r2SCAN+rVV10 gives polar orthorhombic Hf₀.₅Zr₀.₅O₂ (space group 29) with cation-site Er at 6.25% and compensating O vacancies on 1.56% of the O sublattice (σ = 0, Hf₁₅Zr₁₅Er₂O₆₃ SQS (one configuration), homogeneous P reversal through Pbcm, O anions traversing the metal planes) (remark: 4f levels left out) a volume per cation site (at the transition state) of 33.08 Å³ and a calculated band gap (at the transition state) of 3.8 eV.
a collision-limit estimate on ωB97M(2)//PBE0-D3(BJ) with Lindemann falloff gives the gas-phase reaction Al(CH3CH(CH2)CH3)3 → Al(CH3CH(CH2)CH3)2(CH3CHCH2) + CH3 (remark: not checked against measurements) a log10 of an upper bound on the rate constant in s⁻¹ (300 °C, in 100 Pa of N2) of -10.3.